Computed values

La2Ru3CoGa4 in P-4m2, neutral Ru vacancy (site 1 of 3), 30-atom cell, from the pure elements
functional: HSE06
remark: doubtful: it includes the strain energy of another functional's geometry
defect formation energy: 0.6 eV

RbTlClBr in P4/mmm, neutral Tl vacancy, 32-atom cell, from the pure elements
functional: vdW-DF
remark: doubtful: it includes the strain energy of another functional's geometry
defect formation energy: 2.9 eV

Pt4NiAu in P4/mmm, neutral Pt vacancy (next to 4 Ni and 8 Pt), 24-atom cell, from the pure elements
functional: r2SCAN
defect formation energy: 1.4 eV

RbIO2F2 (rubidium difluoroiodate) in Pca21, V_O^× (2-fold site), 24 atoms per supercell, pure elements as reference
functional: r2SCAN
defect formation energy: 1.5 eV

In5RuLa in P4/mmm, V_La^×, 28 atoms per supercell, pure elements as reference
functional: PBEsol
defect formation energy: 3.4 eV

Ag5Al7 in P2/m, neutral Ag vacancy (next to 6 Ag and 6 Al), 24-atom cell, Al-rich
functional: LAK
remark: doubtful: it includes the strain energy of another functional's geometry
defect formation energy: 0.5 eV

NbTi2B4 in Immm, V_Nb^×, 35 atoms per supercell, pure elements as reference
functional: PBEsol
defect formation energy: 5.6 eV

Nb2AlScO8 in Cm, V_O^× (site 8 of 8), 36 atoms per supercell, pure elements as reference
functional: MS-B86bl
remark: doubtful: it includes the strain energy of another functional's geometry
defect formation energy: 5.6 eV

Al4Cu2NiRu in Amm2, V_Ru^×, 32 atoms per supercell, pure elements as reference
functional: AM05
remark: doubtful: it includes the strain energy of another functional's geometry
defect formation energy: 1.6 eV

Rh2LaP2 in P3221, Rh_P^×, 30 atoms per supercell, pure elements as reference
functional: r2SCAN+SOC
remark: doubtful: it includes the strain energy of another functional's geometry
defect formation energy: 2.2 eV

Al2Ga2PAs3 in Cm, V_Al^× (next to 2 As and 2 P), 32 atoms per supercell, pure elements as reference
functional: MS0
remark: doubtful: it includes the strain energy of another functional's geometry
defect formation energy: 5.1 eV

RhSrNaF6 in P312, Cu_i^×, 27 atoms per supercell, pure elements as reference
functional: r2SCAN
defect formation energy: 2.0 eV

Sn6Fe6Ti in P6/mmm, V_Fe^×, 39 atoms per supercell, pure elements as reference
functional: r2SCAN+rVV10
remark: not the ground state; doubtful: it includes the strain energy of another functional's geometry
defect formation energy: 0.7 eV

Mo4S5SeTe2 in Pm, V_S^× (site 2 of 5), 24 atoms per supercell, pure elements as reference
functional: HSE06+D3(BJ)
remark: doubtful: it includes the strain energy of another functional's geometry
defect formation energy: 3.9 eV

Ta3Mo2 in I4/mmm, neutral Mo vacancy, 25-atom cell, Mo-rich
functional: PET-OMat-S (machine-learned potential)
defect formation energy: 3.0 eV

Ga4ZnPt3Y2 in P-4m2, Zn_Y^×, 30 atoms per supercell, pure elements as reference
functional: HSE06
remark: doubtful: it includes the strain energy of another functional's geometry
defect formation energy: 3.5 eV

SnNiCu2O4 in P2/m, V_Ni^×, 32 atoms per supercell, pure elements as reference
functional: HSE06
remark: doubtful: it includes the strain energy of another functional's geometry
defect formation energy: 4.6 eV

Li4HF3 in Pm-3m, V_F^×, 32 atoms per supercell, pure elements as reference
functional: PBEsol+D3(BJ)
defect formation energy: 7.5 eV

Nb2V3Al in R-3m, neutral Al-on-Nb antisite, 24-atom cell, from the pure elements
functional: HSE06
remark: doubtful: it includes the strain energy of another functional's geometry
defect formation energy: 0.2 eV

In5NP4 in Cm, In_i^×, 30 atoms per supercell, pure elements as reference
functional: AM05
remark: doubtful: it includes the strain energy of another functional's geometry
defect formation energy: 0.5 eV

Al8Fe4Nd in I4/mmm, Fe_Al^× (14-fold site), 26 atoms per supercell, pure elements as reference
functional: rMS-RPBEl
remark: doubtful: it includes the strain energy of another functional's geometry
defect formation energy: 0.7 eV

MoWTi2S8 in Pmm2, V_S^× (next to 2 Ti and 1 W), 24 atoms per supercell, pure elements as reference
functional: r2SCAN-L
remark: doubtful: it includes the strain energy of another functional's geometry
defect formation energy: 1.9 eV

Ru6IrAg in P4/mmm, neutral Ag vacancy, 32-atom cell, from the pure elements
functional: AM05
remark: doubtful: it includes the strain energy of another functional's geometry
defect formation energy: 1.9 eV

Hf2CSn in R3m, neutral Hf vacancy (site 2 of 2), 28-atom cell, from the pure elements
functional: SevenNet-0 (machine-learned potential)
defect formation energy: 3.7 eV